Simulation summary

crystal	space group	case	functional	remark	result
monoclinic LaAuSO2	P21	(001) in-plane biaxial strain of -2.4%	G0W0+BSE	doubtful	binding energy of the lowest direct exciton 0.816 eV
tetragonal CrMoNi8 intermetallic	P4/m	-	DFT (PBEsol)	-	bulk modulus 252 GPa
Nb2Ta	C2/m	+1.5% uniaxial strain along [100]	DFT-LDA	-	calculated band gap 0.0 eV
Na2Li2ZrO4	C2/m	-	DFT (PBEsol)	-	electron effective mass 0.60 m_e
ZrMoN	P4/nmm	at 4 GPa	optB88-vdW	-	density of states within about 0.2 eV of the Fermi level 0.424 states/eV per atom
tetragonal NbNi2Cu intermetallic	I4/mmm	-	MACE-MPA-0 (machine-learned potential)	-	volume 13 Å³/atom
trigonal TiPt3S6Se2	P3m1	-	rVV10	-	formation energy -0.7 eV/atom
orthorhombic potassium palladium selenide (K2Pd3Se4)	Fmmm	-	HISS	-	electron effective mass 0.55 m_e
Hf2TiS6	P-3m1	+2% biaxial strain in the (0001) plane	r2SCAN+D3(BJ)	without LO-TO splitting	highest zone-center phonon 336 cm-1
tetragonal LaAu4 intermetallic	I4/mmm	-	PET-OMat-S (machine-learned potential)	-	formation energy -0.6 eV/atom
orthorhombic TaMo3 intermetallic	Immm	+1.5% [010]/[001] shear strain	HSE06 hybrid DFT	-	calculated band gap 0.0 eV
orthorhombic lanthanum bismuth gallium oxide (LaBiGa2O6)	Imm2	-	SCAN	-	hole mass (harmonic mean over directions) 2.534 m_e